Calculations on an O atom (bonded to 1 In, 1 Ga and 1 Zn; 2.83 Å from the defect) at interstitial H (charge -1; as a hydroxyl; nearest metals Zn at 2.6 Å, In at 2.7 Å, In at 2.7 Å, Ga at 3.0 Å and Ga at 3.3 Å) in amorphous InGaZnO4 of low density (5.24 g/cm³) with HSE06 on r2SCAN geometries (remark: such values missed their lab check; a learned potential made the glass; metals trap two of the electrons, and in HSE06 such forms are almost never as stable as charge +1; includes a lasting rearrangement of the glass) yield a C_Q(¹⁷O) of 5.98 MHz.